formula & space group & case & method & remark & result & measured \\
\hline
In3AuSr & I4mm & - & r2SCAN & - & density of states within about 0.2 eV of the Fermi level 0.370 states/eV per atom & - \\
InBr (indium monobromide) & Cmcm & -4.5% equibiaxial strain in (010) & PET-OMAD-S+D3(BJ) (machine-learned potential) & - & lowest optical phonon at the zone centre (negative if imaginary) 28.93 cm⁻¹ & - \\
HfTiGe2O8 & I-4 & +0.8% biaxial strain in the (001) plane & r2SCAN & - & computed band gap 2.96 eV & - \\
PtUGe & P-62m & - & HSE06 & - & computed band gap 0.00 eV & - \\
KTl3I4 & Cmmm & - & r2SCAN & doubtful & hole mass (harmonic mean over directions) 0.403 m_e & - \\
H8N2ClF & F-43m & at 5 gigapascals & HSE06 & - & computed smallest direct gap 7.864 eV; hole mass (harmonic mean over directions) 1.621 m_e & - \\
cubic sodium metatantalate & - & - & GW (G0W0 from PBE) & - & computed smallest direct gap 4.468 eV & NaTaO3 (perovskite, Pnma): band gap = 4.0 eV (powder, solid-state synthesis at 850 °C) \\
In2Te3 (indium sesquitelluride) & Cmc21 & +0.5% equibiaxial strain in (001) & HSE06+D3 & - & computed smallest direct gap 1.021 eV & unstrained In2Te3 (F-43m): smallest direct gap = 1.14 eV (298 K) \\
HfCrNaTe4 & Cm & AFM, alternating (010) planes & PBEsol & - & magnetic moment 0.00 μB per atom & - \\
CrLiKO4 & I-4 & +2% (001) biaxial strain, out-of-plane dimension fixed & vdW-DF-C09 & - & computed smallest direct gap 3.254 eV & - \\
Zn5Cu4 & I4/mmm & - & PET-MAD-S 1.6 (machine-learned potential) & doubtful: it relaxed to a cell whose proportions differ from the given one's by over 8% & shear modulus (Hill average) 40.01 GPa; Young's modulus (Hill average) 107.1 GPa; elastic constant C11 174.6 GPa; elastic constant C12 52.37 GPa; elastic constant C13 101.0 GPa; elastic constant C33 135.9 GPa & - \\
In3B2N5 & C2/m & - & r2SCAN & - & density 6.071 g/cm³; mean distance to the nearest neighbour 1.844 Å; lattice constant a 12.62 Å; lattice constant b 3.011 Å; lattice constant c 8.464 Å; β of the conventional cell 132.1 ° & - \\
Si5H10N2Te2 & C2/c & at 6 gigapascals & r2SCAN+rVV10+SOC & - & hole mass (harmonic mean over directions) 0.814 m_e & - \\
ZnAuAgSiSe4 & I-4 & - & PET-MAD-S 1.6 (machine-learned potential) & - & lowest optical phonon at the zone centre (negative if imaginary) -38.35 cm⁻¹ & - \\
Y2CoRu2 & Immm & - & HSE12 & - & magnetic moment 0.38 μB per atom & - \\
Rh6Ti7 & R-3m & - & MACE-MPA-0 (machine-learned potential) & without LO-TO splitting & highest zone-center phonon 312 cm⁻¹ & - \\